Within r²SCAN, In2Ga3AlNP5 (space group Cm, #8) is found to have an average nearest-neighbor distance for indium atoms of 2.387 Å and an average nearest-neighbor distance for gallium atoms of 2.104 Å.